When BCo$_2$NiY in #123 is calculated with HSE (remark: doubtful: a missing or small moment may come from starting with too little spin, or none), the near-Fermi-level density of states (DOS, window half-width ≈ 0.2 eV) is 0.099 states/eV per atom, the G$_{Hill}$ is 85.24 GPa, the Young's modulus (Voigt–Reuss–Hill average) is 220.9 GPa, the elastic modulus C$_{11}$ is 351.8 GPa, the elastic modulus C$_{12}$ is 110.7 GPa and the elastic modulus C$_{13}$ is 84.62 GPa. We ran r²SCAN on AgAuIn$_2$ in #38 (cell parameters taken from AgZnIn$_2$) and found that its near-Fermi-level density of states (DOS, window half-width ≈ 0.2 eV) is 0.330 states/eV per atom, its free-carrier plasma energy averaged over all directions is 8.084 eV and its ρ × λ (directional average) is 9.627 10⁻¹⁶ Ω m². When CuZr$_2$ in #12 (under an applied pressure of 5 GPa) is calculated with HSE, the near-Fermi-level density of states (DOS, window half-width ≈ 0.2 eV) is 0.684 states/eV per atom. We ran MS-PBEl on HgZr$_5$ in #123 and found that its near-Fermi-level density of states (DOS, window half-width ≈ 0.2 eV) is 1.173 states/eV per atom. We ran vdW-DF3-opt1 on Cu2ZrP2 in P-3m1 (+3% uniaxial strain along [0001]) and found that its near-Fermi-level density of states (DOS, window half-width ≈ 0.2 eV) is 0.167 states/eV per atom. When GeN$_2$Sn in #194 is calculated with OFR2, the near-Fermi-level density of states (DOS, window half-width ≈ 0.2 eV) is 0.086 states/eV per atom. We ran r²SCAN+SOC on MnZnSi in P4/nmm (remark: not the ground state) and found that its near-Fermi-level density of states (DOS, window half-width ≈ 0.2 eV) is 0.470 states/eV per atom, its maximum local spin moment is 2.422 Bohr magnetons and its largest orbital moment magnitude on any atom is 0.008 Bohr magnetons. When Ag$_4$BaSr in #71 is calculated with HSE, the near-Fermi-level density of states (DOS, window half-width ≈ 0.2 eV) is 0.337 states/eV per atom. We ran optB88-vdW on AgNi$_5$ in #123 and found that its near-Fermi-level density of states (DOS, window half-width ≈ 0.2 eV) is 1.504 states/eV per atom, its DOS spin polarization near E$_F$ is -76.20 % and its maximum local spin moment is 0.639 Bohr magnetons. When MoNi in #51 is calculated with vdW-DF3-opt1, the near-Fermi-level density of states (DOS, window half-width ≈ 0.2 eV) is 0.871 states/eV per atom and the ⟨v$_F$⟩ is 3.487 10⁵ m/s. When Al$_4$Ge$_2$LaNi in #166 (biaxially strained by -1% in the (0001) plane) is calculated with r²SCAN, the near-Fermi-level density of states (DOS, window half-width ≈ 0.2 eV) is 0.192 states/eV per atom, the elastic strain energy is 2.436 meV per atom and the mean biaxial stress (tension positive) is -2.069 GPa. We ran GGA-PBEsol on CuInSb in #216 (remark: doubtful) and found that its near-Fermi-level density of states (DOS, window half-width ≈ 0.2 eV) is 0.437 states/eV per atom and its ⟨v$_F$⟩ is 9.783 10⁵ m/s. We ran r²SCAN on Pd2AgGa in I4/mmm and found that its near-Fermi-level density of states (DOS, window half-width ≈ 0.2 eV) is 0.241 states/eV per atom and its ⟨v$_F$⟩ is 10.44 10⁵ m/s. When MoRh$_2$W in #47 is calculated with vdW-DF2, the near-Fermi-level density of states (DOS, window half-width ≈ 0.2 eV) is 0.606 states/eV per atom, the free-carrier plasma energy averaged over all directions is 6.462 eV and the ρ × λ (directional average) is 7.994 10⁻¹⁶ Ω m². When AlCuRh$_2$ in #225 is calculated with DFT-LDA, the near-Fermi-level density of states (DOS, window half-width ≈ 0.2 eV) is 0.961 states/eV per atom and the ⟨v$_F$⟩ is 3.523 10⁵ m/s. When HfPd$_3$ in #221 is calculated with r²SCAN+rVV10, the near-Fermi-level density of states (DOS, window half-width ≈ 0.2 eV) is 0.166 states/eV per atom and the ⟨v$_F$⟩ is 3.874 10⁵ m/s. When Al$_3$Ni$_2$Ru in #123 is calculated with r²SCAN+rVV10, the near-Fermi-level density of states (DOS, window half-width ≈ 0.2 eV) is 0.348 states/eV per atom. When Ir$_2$SSe$_5$Zr in #8 (under an applied pressure of 1.5 GPa) is calculated with optB86b-vdW, the near-Fermi-level density of states (DOS, window half-width ≈ 0.2 eV) is 0.477 states/eV per atom. We ran AM05 on CuYGe in P63mc (on the lattice of CuYSn) and found that its near-Fermi-level density of states (DOS, window half-width ≈ 0.2 eV) is 0.170 states/eV per atom. We ran r²SCAN on Al$_5$Cu$_3$ in #35 (remark: doubtful) and found that its near-Fermi-level density of states (DOS, window half-width ≈ 0.2 eV) is 0.301 states/eV per atom. We ran BLYP on C$_4$Si$_2$TiV in #156 (cell parameters taken from WTiSi$_2$C$_4$) and found that its near-Fermi-level density of states (DOS, window half-width ≈ 0.2 eV) is 0.367 states/eV per atom. We ran HSE on V₂GaC in R3m (in the Ta₂GaC lattice) and found that its near-Fermi-level density of states (DOS, window half-width ≈ 0.2 eV) is 0.561 states/eV per atom and its ⟨v$_F$⟩ is 3.279 10⁵ m/s. When AlIn$_2$Ir$_3$ in #123 is calculated with DFT-LDA, the near-Fermi-level density of states (DOS, window half-width ≈ 0.2 eV) is 0.329 states/eV per atom. When Y3Cu in P4/mmm is calculated with rMS-RPBEl, the near-Fermi-level density of states (DOS, window half-width ≈ 0.2 eV) is 1.453 states/eV per atom and the ⟨v$_F$⟩ is 2.309 10⁵ m/s.